Computed values

Crystal, Symmetry, System, Method, Remark, Result
Ti2RuNiSb2, I-42d, -, SevenNet-l3i5 (machine-learned potential), -, volume 18.4 Å³/atom
AgHg2AlTe4, I-42m, "Hg-site Au (AuHg), substituted fraction x = 1/8", sX-LDA, -, calculated widest gap near the Fermi level 0.562 eV; largest spin moment on one atom 0.110 μB
Y5InGa2, I4/mcm, "neutral Y vacancy (VY) (4-fold site), 32-atom supercell, elemental reference states", hybrid DFT (HSE06), doubtful: it includes the strain energy of another functional's geometry, formation energy 1.80 eV
Sc4RhNi2, R-3m, "(0001) facet, thickness t = 14.4 Å", TASK, -, calculated band gap 0.00 eV